DFT results

Crystal  System  Method  Remark  Result
Cl_O in low-density a-InGaZnO4 (5.53 g/cm³)  parent site O, CN = 4: Ga (1.87 Å), In (2.11, 2.24, 2.42 Å)  HSE06  a learned potential made the glass; not checked against measurements; one site in one model; includes a lasting rearrangement of the glass  (+1/-1) level's depth below the conduction band minimum -0.52 eV
amorphous SiO2 with 4.1 OH per 100 Å² of surface  reaction CH3O3S* + H2O → MeSO3H + OH* at a full inhibitor layer of methanesulfonic acid (bound by MeSO3H + OH* → CH3SO3* + H2O; 3.4 per nm²), 1.45 nm² of surface per supercell  HSE06-D3(BJ)//r2SCAN+rVV10  r2SCAN+rVV10 missed its lab check on layers' densities and losses; one patch of a glass that a learned potential made; the slab has a lower form  energy barrier with respect to the adsorbed state 1.05 eV; transition-state energy referenced to the reactants at infinite separation 0.47 eV; ΔE_rxn (separated reactants → adsorbed products) -0.18 eV; net reaction energy with reactants and products at infinite separation 0.57 eV; reaction energy from the separated reactants to the separated products, with the surface annealed 0.30 eV; energy of desorption of the volatile product 0.74 eV
amorphous HfO2 with 6.7 OH per 100 Å² of surface  reaction [C2H2N3]* + Hf(NMe2)4 → NMe2* + [C2H2N3]Hf(NMe2)3* (Hf(NMe2)4 = tetrakis(dimethylamido)hafnium) at a full inhibitor layer of 1,2,4-triazole (bound by triazole + OH* → C2H2N3* + H2O; 4.2 per nm²), less one molecule per cell,, 1.19 nm² of surface per supercell  HSE06-D3(BJ)//r2SCAN+rVV10  not checked against measurements; from a constrained structure, not a true saddle; one patch of a glass that a learned potential made  transition-state energy referenced to the reactants at infinite separation -0.10 eV; energy barrier with respect to the adsorbed state 1.12 eV